Computed values

[ωB97X-D3(BJ)] gas-phase reaction of platinum acetylacetonate, Pt(acac)2, with atomic oxygen to form Pt(CH3C(O)CHC(CH2)O)(acac) and OH, acac: acetylacetonate: ΔS‡(298 K, 1 bar) from separated reactants on the triplet surface = -107.2 J/(mol K), ΔZPE‡ relative to separated reactants (triplet path) = -15.8 kJ/mol